Calculated properties

r2SCAN meta-GGA run on tetragonal LuNiGa5 [P4/mmm] finished: density of states within about 0.2 eV of the Fermi energy = 0.346 states/eV per atom
PBEsol+SOC run on tetragonal Co4PtAl5 [P4/mmm] finished: density of states within about 0.2 eV of the Fermi energy = 0.358 states/eV per atom
HSE06 hybrid DFT run on Al2Ga2N3As [P3m1], -3.6% uniaxial strain along [0001], other dimensions held finished: density of states within about 0.2 eV of the Fermi energy = 0.051 states/eV per atom
DFT (PBEsol) run on tetragonal HfMn2P2 [I4/mmm] finished: density of states within about 0.2 eV of the Fermi energy = 0.714 states/eV per atom, arithmetic mean of the Voigt and Reuss shear moduli = 107.3 GPa, aggregate Young's modulus Y (VRH) = 277.4 GPa, elastic stiffness coefficient c11 = 370.4 GPa, elastic stiffness coefficient c12 = 131.6 GPa, elastic stiffness coefficient c13 = 161.2 GPa
MVS run on HfTa4C3N [Cm] finished: density of states within about 0.2 eV of the Fermi energy = 0.404 states/eV per atom
SOGGA11 run on Pd3Sb2Sn3 [R-3m] (remark: doubtful: it relaxed to a cell whose proportions differ from the given one's by over 8%) finished: density of states within about 0.2 eV of the Fermi energy = 0.529 states/eV per atom
optB88-vdW run on WCu7 [Fm-3m] finished: density of states within about 0.2 eV of the Fermi energy = 1.030 states/eV per atom
r2SCAN meta-GGA run on trigonal CrV2MoN4 [P-3m1], (0001) in-plane biaxial strain of -1% finished: density of states within about 0.2 eV of the Fermi energy = 0.347 states/eV per atom, strain-induced change in total energy = 4.425 meV atom⁻¹, average in-plane stress (tensile positive) = -7.906 GPa
HSE06 hybrid DFT run on ScPtCuAl [F-43m] finished: density of states within about 0.2 eV of the Fermi energy = 0.381 states/eV per atom, mean Fermi velocity ⟨vF⟩ = 6.883 10⁵ m/s, arithmetic mean of the Voigt and Reuss shear moduli = 39.16 GPa, aggregate Young's modulus Y (VRH) = 107.4 GPa, elastic stiffness coefficient c11 = 175.8 GPa, elastic stiffness coefficient c12 = 120.5 GPa
DFT (PBEsol) run on tetragonal NpRh2Ge2 [I4/mmm], (110) in-plane biaxial strain of +1% finished: density of states within about 0.2 eV of the Fermi energy = 1.817 states/eV per atom, degree of spin polarisation around EF = 75.05 %, largest local magnetic moment (spin contribution) = 3.651 Bohr magnetons, strain-induced change in total energy = 3.156 meV atom⁻¹, average in-plane stress (tensile positive) = 3.027 GPa
WC run on monoclinic Pt3S3TeSe2 [Cm] finished: density of states within about 0.2 eV of the Fermi energy = 0.178 states/eV per atom
HSE06 hybrid DFT run on Ni4IrPdGe2 [P-4m2] finished: density of states within about 0.2 eV of the Fermi energy = 0.590 states/eV per atom
LAK run on tetragonal Mg2CuO2Cl2 [I4/mmm] finished: density of states within about 0.2 eV of the Fermi energy = 0.119 states/eV per atom
DFT (PBEsol) run on cubic ReFe2Si [Fm-3m] finished: density of states within about 0.2 eV of the Fermi energy = 0.757 states/eV per atom, mean Fermi velocity ⟨vF⟩ = 2.842 10⁵ m/s, degree of spin polarisation around EF = 66.24 %, largest local magnetic moment (spin contribution) = 1.193 Bohr magnetons
HSE12 run on cubic HfAuCu4 [F-43m] finished: density of states within about 0.2 eV of the Fermi energy = 0.335 states/eV per atom
HSE06 hybrid DFT run on rhombohedral W2Ru5 [R-3m], +2.4% biaxial strain in (0001), no Poisson relaxation finished: density of states within about 0.2 eV of the Fermi energy = 0.832 states/eV per atom, strain-induced change in total energy = 34.48 meV atom⁻¹, average in-plane stress (tensile positive) = 15.62 GPa